First-principles data

layered hexagonal (held flat) AlN, clamped to the wurtzite phase's (0001) plane at +1% biaxial strain
functional: RPA@r2SCAN on r2SCAN+rVV10 geometries
remark: not checked against measurements
energy relative to the wurtzite film: 359.3 meV per formula unit

Al at the Σ3 (111)[1-10] symmetric tilt grain boundary in fcc Ir, most stable site, one solute atom per 0.77 nm²
functional: r2SCAN meta-GGA
shortest Al-Ir distance from the solute: 2.71 Å
Bader charge of the Al solute: 2.31 e
Voronoi volume of the Al solute: 14.1 Å³

zinc-blende GeSi, lithium replacing germanium
functional: r2SCAN with HSE06 band edges
remark: not converged with the cell's size; a charge may not be stable
zero phonon line (hole capture at charge -2): 0.85 eV
relaxation energy (hole capture at charge -2): 0.09 eV
mean phonon energy (hole capture at charge -2): 32 meV
lower bound on the Huang Rhys factor (hole capture at charge -2): 2.8
classical barrier to nonradiative capture (hole capture at charge -2): 1.63 eV
emission width at 300 K (hole capture at charge -2): 0.17 eV

free-standing (100) slab of nonpolar orthorhombic (Pbcn) ZrO2 with 2 cation layers, indexing cell: 5.0 × 5.6 × 5.2 Å, adsorbates: none
functional: HSE06 on r2SCAN+rVV10 geometries
remark: not checked against measurements; the Pbcn crystal isn't quite a minimum; the film left that phase as it relaxed, and what it became depends on the search; the k-mesh can miss a band edge
ionisation energy (mean of both faces): 7.63 eV
electron affinity (mean of both faces): 1.99 eV
calculated band gap (counting any surface states): 5.64 eV

gas-phase dissociation BF3(PMe3) → BF2(PMe3) + F
functional: r2SCAN-D4//ωB97X-D3(BJ)
remark: not checked against measurements
bond dissociation energy at 0 K: 6.74 eV

Cu2O(100) with 5.6 bridging OH per nm² (a model of copper's native oxide), bis(cyclopentadienyl)cobalt adsorbed, 1.43 nm² cell, gas at 10 Pa
functional: transition-state theory on r2SCAN+rVV10
remark: not checked against measurements
log10 of the equilibrium fractional coverage by the intact molecule, ignoring reactions (250 °C): -6.1

amorphous gallium zinc oxide with an atomic Ga:Zn ratio of 1:1, Ga atom (bonded to 4 O; 3.80 Å from the defect) at an O vacancy holding two H (charge 0; as two H on metals; the missing O was bonded to 2 Ga and 1 Zn; nearest metals Ga at 1.8 Å, Zn at 1.9 Å, Ga at 2.2 Å, Zn at 3.2 Å and Ga at 3.2 Å)
functional: r2SCAN meta-GGA
remark: not checked against measurements; a learned potential made the glass; with the core hole its sign may differ
initial-state Ga 1s binding-energy shift (relative to its element's mean in the defect-free film): 0.04 eV
initial-state Ga 1s binding-energy shift (relative to the same atom without the defect): -0.04 eV

Mo(110) with one threefold-site O atom per two top-layer Mo atoms (2×1 periodicity), C atom (bonded to O and W; one of 5 alike) of intact adsorbed W(CO)6, at a coverage of 0.89/nm²
functional: PBEsol ΔSCF on r2SCAN+rVV10 geometries
remark: its lab check passed, but had no case like this; at best metastable, as a reacted form is lower; a charge-transfer final state, so the main line may lie higher
core-level C 1s binding energy (from the Fermi level, calibrated to one measured line): 285.88 eV